The neutral V_{S} defect in TiSn3S6Se2 (space group No. 166) (24-atom cell) was studied in r2SCAN, where its calculated energy separation between the highest filled and lowest empty states equals 0.120 eV.

Within PBEsol, RbAuS2 (space group P4/mbm) (remark: doubtful) is found to have a reciprocal of the direction-averaged inverse hole effective mass of 7.174 mₑ.

A thin (010)-oriented layer of CrIrNi (about 8 Å thick (on the ordered crystal's own axes), with V for the outermost Cr) was studied in HISS, where its DOS within ~0.2 eV of EF equals 0.511 states/eV per atom.

Within vdW-DF-cx, a neutral Li interstitial in MgZn4Se4Te (space group Cm) (30-atom cell) is found to have a calculated largest Eg near the Fermi energy of 1.383 eV and a calculated energy separation between the highest filled and lowest empty states of 0.000 eV.